Simulation summary

With r2SCAN, we obtain for the (0001) facet of hexagonal TiNb4Te2S6 in P63/mmc, hexagonal a work function of 3.88 eV.

With r2SCAN, we obtain for the (114) facet of tetragonal HfN2 (hafnium nitride) in I4/mcm, tetragonal a work function of 4.00 eV.

With r2SCAN, we obtain for the (112) facet of tetragonal Fe-Co compound Fe3Co4 in I4/mmm, tetragonal a work function of 4.46 eV.

Calculations on the (211) facet of β-Mn-type Mo3Al2C with r2SCAN yield a work function of 4.08 eV.

With r2SCAN, we obtain for the (150) facet of orthorhombic YFeSi2 (yttrium iron silicide) in Cmcm, orthorhombic a work function of 4.02 eV.

Calculations on the (103) facet of tetragonal La2AgO4 (lanthanum silver oxide) in I4/mmm, tetragonal with r2SCAN yield a work function of 4.76 eV.

With r2SCAN, we obtain for the (001) facet of tetragonal Ca3Ni4B4N3 in I4/mmm, tetragonal (non-spin-polarized) a work function of 1.75 eV.

Calculations on the (210) facet of orthorhombic MnAlSi (manganese aluminum silicide) in Pnma, orthorhombic (non-spin-polarized) with r2SCAN yield a work function of 4.32 eV.

With r²SCAN+rVV10, we obtain for the (120) facet of orthorhombic Ti2MnNiSi2 (titanium manganese nickel silicide) in Pmn21, orthorhombic a work function of 4.65 eV.

Calculations on the (010) facet of monoclinic V-Co-Pd compound VCo3Pd2 in C2/m, monoclinic with r2SCAN yield a work function of 4.54 eV.

With PBEsol, we obtain for the (10-11) surface of Zr2Nb4Mn7 in R-3m (no spin) a work function of 3.79 eV.

With r2SCAN, we obtain for the (0001) facet of hexagonal Tc4CN in P-6m2, hexagonal a work function of 5.66 eV.

Calculations on the (01-12) facet of trigonal YAl2Si2 (yttrium aluminum silicide) in P-3m1, trigonal with r2SCAN yield a work function of 4.27 eV.

Calculations on the (010) surface of CmNi in Cmcm with r2SCAN yield a work function of 2.60 eV.

Calculations on the (211) facet of B2 FeCo with r2SCAN yield a work function of 4.22 eV.

With r2SCAN, we obtain for the (010) facet of orthorhombic Ta-Pt-Cu compound TaPtCu in Pnma, orthorhombic a work function of 4.82 eV.